According to r2SCAN+rVV10, Cu4TiS4 (copper titanium sulfide) in R3m, no. 160 (ISPIN = 1) has a density of 4.52 g/cm^3 and a cohesive energy per atom of 4.45 eV per atom.